Calculated properties

With DFT (PBE), we obtain for RuO2 (No. 136) an average DOS within approximately ±0.2 eV of the Fermi level of 0.558 states/eV per atom.
Calculations on L12-ordered Au3Ag with DFT (PBEsol) (remark: doubtful) yield an average DOS within approximately ±0.2 eV of the Fermi level of 0.332 states/eV per atom.
Calculations on half-Heusler MgNiSb with r2SCAN meta-GGA yield an average DOS within approximately ±0.2 eV of the Fermi level of 0.461 states/eV per atom and an average Fermi velocity of 6.977 10⁵ m/s.
Calculations on Ga3Ni2 (P-3m1) with DFT (PBE) yield an average DOS within approximately ±0.2 eV of the Fermi level of 0.294 states/eV per atom.
With DFT-LDA, we obtain for NiCu2Ag (No. 123) an average DOS within approximately ±0.2 eV of the Fermi level of 0.492 states/eV per atom, a G_Hill of 57.73 GPa, a Hill Young's modulus EH of 156.9 GPa, an elastic constant C11 of 230.1 GPa, an elastic constant C12 of 156.5 GPa and an elastic constant C13 of 169.8 GPa.
With DFT (PBE), we obtain for MoAg (No. 51) an average DOS within approximately ±0.2 eV of the Fermi level of 0.871 states/eV per atom and an average Fermi velocity of 3.705 10⁵ m/s.
With DFT (PBE), we obtain for BaGe (No. 63) an average DOS within approximately ±0.2 eV of the Fermi level of 0.312 states/eV per atom and an average Fermi velocity of 3.517 10⁵ m/s.
Calculations on Ti2CGe MAX phase (No. 194) with AM05 yield an average DOS within approximately ±0.2 eV of the Fermi level of 0.395 states/eV per atom.
With DFT-LDA, we obtain for YAg2Al (Fm-3m) an average DOS within approximately ±0.2 eV of the Fermi level of 0.360 states/eV per atom and an average Fermi velocity of 6.721 10⁵ m/s.
Calculations on NbMo3N4 (P-6m2) with r2SCAN meta-GGA yield an average DOS within approximately ±0.2 eV of the Fermi level of 0.331 states/eV per atom.
Calculations on ZrWN (No. 156) with WC yield an average DOS within approximately ±0.2 eV of the Fermi level of 0.322 states/eV per atom and an average Fermi velocity of 6.232 10⁵ m/s.
With DFT (PBEsol), we obtain for WVN (No. 129) an average DOS within approximately ±0.2 eV of the Fermi level of 0.421 states/eV per atom, a G_Hill of 161.9 GPa, a Hill Young's modulus EH of 416.6 GPa, an elastic constant C11 of 575.6 GPa, an elastic constant C12 of 290.0 GPa and an elastic constant C13 of 172.7 GPa.
With DFT (PBEsol), we obtain for osbornite (TiN) (pressure: 3 GPa) an average DOS within approximately ±0.2 eV of the Fermi level of 0.398 states/eV per atom, an average Fermi velocity of 7.383 10⁵ m/s, a direction-averaged ωp of 7.980 eV and a ⟨ρλ⟩ (orientational average) of 5.923 10⁻¹⁶ Ω m². Experiment gives TiN (Fm-3m) at ambient pressure a plasma energy of 7 eV.
Calculations on ReP2 (No. 194) with vdW-DF-C09 yield an average DOS within approximately ±0.2 eV of the Fermi level of 0.444 states/eV per atom.
Calculations on shandite Ni3Sn2S2 with DFT (PBEsol) yield an average DOS within approximately ±0.2 eV of the Fermi level of 0.509 states/eV per atom.
Calculations on TiTaN (No. 156) (lattice parameters set to TiWN values) with RPBE yield an average DOS within approximately ±0.2 eV of the Fermi level of 0.261 states/eV per atom and an average Fermi velocity of 4.009 10⁵ m/s.
With DFT-LDA, we obtain for MoB (P-6m2) an average DOS within approximately ±0.2 eV of the Fermi level of 0.891 states/eV per atom and an average Fermi velocity of 4.304 10⁵ m/s.
Calculations on Ta3Sn (Pm-3n) with WC yield an average DOS within approximately ±0.2 eV of the Fermi level of 1.171 states/eV per atom.
Calculations on PtSn2 (No. 225) (lattice parameters set to PtAl2 values) with DFT (PBE) yield an average DOS within approximately ±0.2 eV of the Fermi level of 0.278 states/eV per atom and an average Fermi velocity of 7.594 10⁵ m/s.
With optB88-vdW, we obtain for AlB2-type ScB2 (P6/mmm) (-0.8% biaxial strain in the (10-10) plane) an average DOS within approximately ±0.2 eV of the Fermi level of 0.299 states/eV per atom and an average Fermi velocity of 5.902 10⁵ m/s.
Calculations on CuZn (No. 227) with r2SCAN+rVV10 yield an average DOS within approximately ±0.2 eV of the Fermi level of 0.237 states/eV per atom and an average Fermi velocity of 13.55 10⁵ m/s.
With r2SCAN meta-GGA, we obtain for NbSiAs (No. 129) an average DOS within approximately ±0.2 eV of the Fermi level of 0.184 states/eV per atom, a direction-averaged ωp of 2.141 eV, an in-plane Drude plasma frequency of 2.205 eV, a free-carrier plasma energy in the c direction of 2.007 eV, a ⟨ρλ⟩ (orientational average) of 50.79 10⁻¹⁶ Ω m² and an ab-plane ρ × λ of 46.97 10⁻¹⁶ Ω m².
Calculations on Ni3Sn2Te2 (No. 166) with r2SCAN meta-GGA yield an average DOS within approximately ±0.2 eV of the Fermi level of 0.639 states/eV per atom.
With r2SCAN meta-GGA, we obtain for RhCuAl (No. 216) (lattice parameters set to AgCuAl values) an average DOS within approximately ±0.2 eV of the Fermi level of 0.502 states/eV per atom, an average Fermi velocity of 5.440 10⁵ m/s, a direction-averaged ωp of 5.079 eV and a ⟨ρλ⟩ (orientational average) of 11.92 10⁻¹⁶ Ω m².
With DFT (PBE), we obtain for hcp Lu (pressure: 0.5 GPa) an average DOS within approximately ±0.2 eV of the Fermi level of 1.695 states/eV per atom and an average Fermi velocity of 3.060 10⁵ m/s.
Calculations on CuAl2 (No. 63) with DFT (PBEsol) yield an average DOS within approximately ±0.2 eV of the Fermi level of 0.342 states/eV per atom.
Calculations on Ti2InC (P63/mmc) (-1% biaxial strain in the (0001) plane) with DFT (PBEsol) yield an average DOS within approximately ±0.2 eV of the Fermi level of 0.303 states/eV per atom, an energy relative to the unstrained structure of 3.299 meV atom⁻¹ and an avg. in-plane stress (+ = tension) of -3.646 GPa.
With vdW-DF-cx, we obtain for AuAg2Sn (P-6m2) an average DOS within approximately ±0.2 eV of the Fermi level of 0.286 states/eV per atom and an average Fermi velocity of 11.54 10⁵ m/s.
With DFT (PBEsol), we obtain for ScS (Fm-3m) (on the lattice of YS) an average DOS within approximately ±0.2 eV of the Fermi level of 0.661 states/eV per atom, an average Fermi velocity of 6.104 10⁵ m/s, a direction-averaged ωp of 5.784 eV and a ⟨ρλ⟩ (orientational average) of 9.498 10⁻¹⁶ Ω m².
Calculations on Ag2Sn (No. 225) with DFT (PBEsol) yield an average DOS within approximately ±0.2 eV of the Fermi level of 0.382 states/eV per atom and an average Fermi velocity of 11.45 10⁵ m/s.
With r2SCAN meta-GGA, we obtain for B11 TiAg an average DOS within approximately ±0.2 eV of the Fermi level of 0.425 states/eV per atom, a direction-averaged ωp of 4.435 eV, an in-plane Drude plasma frequency of 4.827 eV, a free-carrier plasma energy in the c direction of 3.525 eV, a ⟨ρλ⟩ (orientational average) of 17.73 10⁻¹⁶ Ω m² and an ab-plane ρ × λ of 16.58 10⁻¹⁶ Ω m².
Calculations on MgPtSb (No. 216) (lattice parameters set to YPtSb values) with DFT (PBEsol) yield an average DOS within approximately ±0.2 eV of the Fermi level of 0.433 states/eV per atom and an average Fermi velocity of 7.519 10⁵ m/s.